First-principles data

Q: What does HISS give for a complex of P at the C position and a native C interstitial in 4H-silicon carbide (at the h site of C, total magnetic moment 0 μ_B for q = +1 and 1 μ_B for q = 0) (remark: may be a broken-symmetry spin state; it has rearranged away from the named sites; such values missed their lab check)?
A: The relaxation energy in charge state +1, from the equilibrium geometry of charge state 0 is 1.52 eV and the relaxation energy in charge state 0, from the equilibrium geometry of charge state +1 is 0.60 eV.

Q: What does r²SCAN give for Y on Ti's site in anatase TiO2 [I41/amd] (net spin 1 μB at charge 0 and 0 μB at charge -1) (remark: the same atoms are lower as another defect; from an extrapolated curve; such values missed their lab check)?
A: The relaxation energy in charge state 0, from the equilibrium geometry of charge state -1 is 0.94 eV and the Huang–Rhys S of the final charge state 0 after a vertical transition at the geometry of charge state -1 is 24.

Q: What does HISS give for a complex of a substitutional Ge impurity and a native Si interstitial in silicon (net spin moment: 0 μB for charge +2, 1 μB for charge +1) (remark: one charge is never the lowest (negative U); such values missed their lab check)?
A: The relaxation energy in charge state +2, from the equilibrium geometry of charge state +1 is 0.44 eV, the Huang–Rhys S of the final charge state +2 after a vertical transition at the geometry of charge state +1 is 23, the 1D effective phonon energy ħΩ, charge +2, +2/+1 CCD is 19 meV, the relaxation energy in charge state +1, from the equilibrium geometry of charge state +2 is 0.26 eV, the Huang–Rhys S of the final charge state +1 after a vertical transition at the geometry of charge state +2 is 13 and the 1D effective phonon energy ħΩ, charge +1, +2/+1 CCD is 20 meV.

Task: estimate the DD-r²SCAN result for In at the Sn position in rutile tin dioxide (net spin moment: 1 μB for charge 0, 0 μB for charge -1) (remark: from an extrapolated curve; such values missed their lab check).
Answer: relaxation energy in charge state 0, from the equilibrium geometry of charge state -1 1.22 eV and Huang–Rhys S of the final charge state 0 after a vertical transition at the geometry of charge state -1 39

Task: estimate the HSE result for a complex of P at the Si position and P at the Si position in beta-silicon nitride (net spin moment: 0 μB for charge 0, 1 μB for charge -1) (remark: it has rearranged away from the named sites; one charge is never the lowest (negative U); from an extrapolated curve; such values missed their lab check).
Answer: relaxation energy in charge state -1, from the equilibrium geometry of charge state 0 1.56 eV and Huang–Rhys S of the final charge state -1 after a vertical transition at the geometry of charge state 0 38

Task: estimate the HSE result for a complex of a substitutional As impurity and a monovacancy in germanium (net spin moment: 0 μB for charge -1, 1 μB for charge -2) (remark: the spin is unsure; depends on the cell's size; such values missed their lab check).
Answer: relaxation energy in charge state -1, from the equilibrium geometry of charge state -2 0.05 eV, Huang–Rhys S of the final charge state -1 after a vertical transition at the geometry of charge state -2 5.7, 1D effective phonon energy ħΩ, charge -1, -1/-2 CCD 9 meV, relaxation energy in charge state -2, from the equilibrium geometry of charge state -1 0.08 eV, Huang–Rhys S of the final charge state -2 after a vertical transition at the geometry of charge state -1 9.6 and 1D effective phonon energy ħΩ, charge -2, -1/-2 CCD 8 meV

Q: What does DD-r²SCAN give for W on Hf's site next to interstitial H in monoclinic HfO2 [P21/c] (net spin 1 μB at charge 0 and 2 μB at charge -1) (remark: such values missed their lab check)?
A: The relaxation energy in charge state 0, from the equilibrium geometry of charge state -1 is 1.39 eV, the Huang–Rhys S of the final charge state 0 after a vertical transition at the geometry of charge state -1 is 36, the 1D effective phonon energy ħΩ, charge 0, 0/-1 CCD is 34 meV, the relaxation energy in charge state -1, from the equilibrium geometry of charge state 0 is 1.29 eV, the Huang–Rhys S of the final charge state -1 after a vertical transition at the geometry of charge state 0 is 40 and the 1D effective phonon energy ħΩ, charge -1, 0/-1 CCD is 27 meV.

Task: estimate the r²SCAN result for Ti at the Hf position in ordered Hf$_{0.5}$Zr$_{0.5}$O$_{2}$ [Pc, No. 7] (net spin moment: 1 μB for charge +1, 0 μB for charge 0) (remark: the same atoms are lower as another defect; one charge would lose its carrier to a band; from an extrapolated curve; such values missed their lab check).
Answer: relaxation energy in charge state +1, from the equilibrium geometry of charge state 0 0.92 eV and Huang–Rhys S of the final charge state +1 after a vertical transition at the geometry of charge state 0 27

Q: What does HSE give for C on Si's site next to a vacancy of O in α-quartz SiO2 [P3221] (net spin 0 μB at charge +2 and 1 μB at charge +1, in a metastable form at charge +2) (remark: one charge is never the lowest (negative U); such values missed their lab check)?
A: The relaxation energy in charge state +2, from the equilibrium geometry of charge state +1 is 2.31 eV and the relaxation energy in charge state +1, from the equilibrium geometry of charge state +2 is 2.79 eV.

Task: estimate the DD-r²SCAN result for Ru on Zn's site in wurtzite ZnO [P63mc] (net spin 4 μB at charge +2 and 5 μB at charge +1, in a metastable form at charge +2) (remark: a lower electronic state was found; such values missed their lab check).
Answer: relaxation energy in charge state +2, from the equilibrium geometry of charge state +1 1.63 eV and relaxation energy in charge state +1, from the equilibrium geometry of charge state +2 2.11 eV

Task: estimate the HISS result for a complex of N at the O position and Zn on the Ga site in IGZO [P2/m, No. 10] (cations ordered, O site, first shell of 2 Ga + 2 Zn with mean distance 1.99 Å, m$_{tot}$ = 2 μB at q = +2 and 1 μB at q = +1, metastable (not lowest-energy) state at q = +2) (remark: one charge is never the lowest (negative U); such values missed their lab check).
Answer: relaxation energy in charge state +2, from the equilibrium geometry of charge state +1 1.45 eV, Huang–Rhys S of the final charge state +2 after a vertical transition at the geometry of charge state +1 54, 1D effective phonon energy ħΩ, charge +2, +2/+1 CCD 24 meV, relaxation energy in charge state +1, from the equilibrium geometry of charge state +2 1.58 eV, Huang–Rhys S of the final charge state +1 after a vertical transition at the geometry of charge state +2 57 and 1D effective phonon energy ħΩ, charge +1, +2/+1 CCD 25 meV

Q: What does HISS give for As on O's site in monoclinic ZrO2 [P21/c] (on the O site with 3 Zr neighbours at a mean 2.09 Å, net spin 1 μB at charge +2 and 0 μB at charge +1) (remark: it has rearranged away from the named sites; one charge is never the lowest (negative U); such values missed their lab check)?
A: The relaxation energy in charge state +2, from the equilibrium geometry of charge state +1 is 1.15 eV, the Huang–Rhys S of the final charge state +2 after a vertical transition at the geometry of charge state +1 is 27, the 1D effective phonon energy ħΩ, charge +2, +2/+1 CCD is 37 meV, the relaxation energy in charge state +1, from the equilibrium geometry of charge state +2 is 0.98 eV, the Huang–Rhys S of the final charge state +1 after a vertical transition at the geometry of charge state +2 is 31 and the 1D effective phonon energy ħΩ, charge +1, +2/+1 CCD is 26 meV.

Q: What does DD-r²SCAN give for a complex of Ca at the Ga position and a vacant Ga site in gallium nitride (M$_{tot}$ = 1 μ_B at q = -1, M$_{tot}$ = 2 μ_B at q = -2, metastable state at q = -2) (remark: one charge is never the lowest (negative U); the pair isn't bound at some charges; such values missed their lab check)?
A: The relaxation energy in charge state -1, from the equilibrium geometry of charge state -2 is 1.01 eV, the Huang–Rhys S of the final charge state -1 after a vertical transition at the geometry of charge state -2 is 35, the 1D effective phonon energy ħΩ, charge -1, -1/-2 CCD is 26 meV, the 1D effective phonon energy ħΩ, charge -2, -1/-2 CCD is 28 meV and the spectral width of the emission at T = 0 K (h⁺ capture, initial q = -2) is 0.43 eV.

Task: estimate the r²SCAN result for a complex of Sc at the Al position and H in an interstitial position in aluminum nitride (M$_{tot}$ = 0 μ_B at q = +1, M$_{tot}$ = 1 μ_B at q = 0, metastable state at q = 0) (remark: one charge is never the lowest (negative U); such values missed their lab check).
Answer: relaxation energy in charge state +1, from the equilibrium geometry of charge state 0 1.14 eV, Huang–Rhys S of the final charge state +1 after a vertical transition at the geometry of charge state 0 20, 1D effective phonon energy ħΩ, charge +1, +1/0 CCD 51 meV, relaxation energy in charge state 0, from the equilibrium geometry of charge state +1 0.89 eV, Huang–Rhys S of the final charge state 0 after a vertical transition at the geometry of charge state +1 16 and 1D effective phonon energy ħΩ, charge 0, +1/0 CCD 49 meV

Q: What does HISS give for a complex of Zn at the In position and H in an interstitial position in bixbyite indium oxide (In site surrounded by 6 O atoms averaging 2.19 Å away, m$_{tot}$(q = +1) = 1 μB, m$_{tot}$(q = 0) = 0 μB, q = +1 not in its ground-state configuration) (remark: such values missed their lab check)?
A: The relaxation energy in charge state +1, from the equilibrium geometry of charge state 0 is 0.95 eV, the Huang–Rhys S of the final charge state +1 after a vertical transition at the geometry of charge state 0 is 30, the 1D effective phonon energy ħΩ, charge +1, +1/0 CCD is 27 meV, the relaxation energy in charge state 0, from the equilibrium geometry of charge state +1 is 1.52 eV, the Huang–Rhys S of the final charge state 0 after a vertical transition at the geometry of charge state +1 is 41 and the 1D effective phonon energy ħΩ, charge 0, +1/0 CCD is 34 meV.

Task: estimate the r²SCAN result for Ni at the B position in c-boron nitride (net spin moment: 3 μB for charge 0, 2 μB for charge -1) (remark: such values missed their lab check).
Answer: relaxation energy in charge state 0, from the equilibrium geometry of charge state -1 0.42 eV, Huang–Rhys S of the final charge state 0 after a vertical transition at the geometry of charge state -1 5.2, 1D effective phonon energy ħΩ, charge 0, 0/-1 CCD 64 meV, relaxation energy in charge state -1, from the equilibrium geometry of charge state 0 0.44 eV, Huang–Rhys S of the final charge state -1 after a vertical transition at the geometry of charge state 0 5.3 and 1D effective phonon energy ħΩ, charge -1, 0/-1 CCD 66 meV

Task: estimate the HSE result for Hg at the Al position in sapphire (alumina) (net spin moment: 1 μB for charge -2, 0 μB for charge -3) (remark: such values missed their lab check).
Answer: relaxation energy in charge state -2, from the equilibrium geometry of charge state -3 1.41 eV, Huang–Rhys S of the final charge state -2 after a vertical transition at the geometry of charge state -3 31, 1D effective phonon energy ħΩ, charge -2, -2/-3 CCD 38 meV, relaxation energy in charge state -3, from the equilibrium geometry of charge state -2 1.28 eV, Huang–Rhys S of the final charge state -3 after a vertical transition at the geometry of charge state -2 28 and 1D effective phonon energy ħΩ, charge -3, -2/-3 CCD 36 meV

Task: estimate the HSE result for a complex of a substitutional Ge impurity and H in an interstitial position in carbon [Fd-3m, No. 227] (net spin moment: 0 μB for charge +1, 1 μB for charge 0) (remark: it has rearranged away from the named sites; the pair isn't bound at some charges; such values missed their lab check).
Answer: relaxation energy in charge state +1, from the equilibrium geometry of charge state 0 0.19 eV, Huang–Rhys S of the final charge state +1 after a vertical transition at the geometry of charge state 0 3.0, 1D effective phonon energy ħΩ, charge +1, +1/0 CCD 64 meV, relaxation energy in charge state 0, from the equilibrium geometry of charge state +1 0.63 eV, Huang–Rhys S of the final charge state 0 after a vertical transition at the geometry of charge state +1 6.3 and 1D effective phonon energy ħΩ, charge 0, +1/0 CCD 101 meV

Task: estimate the HISS result for Y at the Hf position in hafnium silicate [I4$_{1}$/amd, No. 141] (net spin moment: 1 μB for charge 0, 0 μB for charge -1) (remark: from an extrapolated curve; such values missed their lab check).
Answer: relaxation energy in charge state 0, from the equilibrium geometry of charge state -1 1.53 eV and Huang–Rhys S of the final charge state 0 after a vertical transition at the geometry of charge state -1 46

Task: estimate the HSE result for Sn at the Al position in rhombohedral lanthanum aluminate (net spin moment: 1 μB for charge 0, 0 μB for charge -1) (remark: one charge is never the lowest (negative U); from an extrapolated curve; such values missed their lab check).
Answer: relaxation energy in charge state -1, from the equilibrium geometry of charge state 0 1.39 eV and Huang–Rhys S of the final charge state -1 after a vertical transition at the geometry of charge state 0 37

Task: estimate the HSE result for H in an interstitial position in calcium fluoride [Fm-3m, No. 225] (net spin moment: 0 μB for charge +1, 1 μB for charge 0) (remark: one charge is never the lowest (negative U); from an extrapolated curve; such values missed their lab check).
Answer: relaxation energy in charge state 0, from the equilibrium geometry of charge state +1 6.40 eV

Task: estimate the HISS result for As on Ga's site in β-Ga2O3 [C2/m] (on the Ga site with 4 O neighbours at a mean 1.84 Å, net spin 0 μB at charge +2 and 1 μB at charge +1) (remark: one charge is never the lowest (negative U); such values missed their lab check).
Answer: relaxation energy in charge state +2, from the equilibrium geometry of charge state +1 2.49 eV, Huang–Rhys S of the final charge state +2 after a vertical transition at the geometry of charge state +1 51, 1D effective phonon energy ħΩ, charge +2, +2/+1 CCD 46 meV and 1D effective phonon energy ħΩ, charge +1, +2/+1 CCD 46 meV